DFT results

crystal & space group & system & theory & remark & average Fermi velocity [10⁵ m/s] \\
\hline
L12 Cu$_3$Pd & - & +2% (001) biaxial strain & PBEsol & doubtful & 7.066 \\
ordered Si$_{0.5}$Sn$_{0.5}$ & P-3m1 & - & PBE & - & 4.405 \\